high-temperature barium germanate, nitrogen dopant on an oxygen site, lattice site 4a (0.21 0.29 0.95), growth environment most favourable for its incorporation | r2SCAN with HSE06 band edges | defect formation energy at mid-gap 2.46 eV
monoclinic rubidium tungstate (Rb2WO4) (C2/m, No. 12), niobium dopant on a tungsten site | r2SCAN with HSE06 band edges (remark: further charges may be stable) | PL band width W(300 K) for electron capture by the 0 state 0.57 eV
3R-MoSe2 (R3m), neutral Mo vacancy, Mo-rich | r2SCAN+rVV10 | defect formation energy 6.13 eV
orthorhombic Y2ZnS4 (Pnma, No. 62), zirconium dopant on an yttrium site, 4a (0, 0, 0) | r2SCAN with HSE06 band edges | PL FWHM (300 K, hole capture, initial charge 0) 0.37 eV
orthorhombic Bi2W2O9 (Pbcn, No. 60), (100) facet, outermost layer half a plane of O, subsurface O and W, from the bulk band edges | DFT-HSE06 | ionization potential 8.81 eV
Co3V2O8 (Cmc21), (110) surface, ending in O over half a plane of O and CoVO, from the bulk band edges | r2SCAN+U | E_vac − E_CBM 5.07 eV
tetragonal CuInGeSe4 (I-4, No. 82), nitrogen dopant on a selenium site | DFT-HSE06 | (0/-1) thermodynamic transition level above the valence band edge 0.65 eV | (0/-1) thermodynamic transition level below the conduction band edge 1.09 eV
Pt5ZnAs (P4/mmm), (101) surface, ending in half a plane of Pt over Pt and Pt | DFT-r2SCAN | work function φ 4.99 eV